DFT results

Q: What does PBEsol give for Sc2IrCu (Fm-3m) (+2.4% biaxial strain in the (110) plane, other dimensions held) (remark: without LO-TO splitting)?
A: The highest optical phonon frequency at Γ is 256 1/cm.